At the r2SCAN level, Sn at the Σ3 (111)[1-10] symmetric tilt grain boundary (coherent twin) in fcc Rh (substituting for Rh, 3.2 solute atoms per nm²) (remark: the solute's site lies off the boundary plane) shows a nearest-neighbor Sn-Rh distance (shortest) of 2.70 Å, a q$_{Bader}$(Sn solute) of 0.90 e and a grain boundary expansion relative to the clean boundary, measured along the boundary normal of 0.10 Å.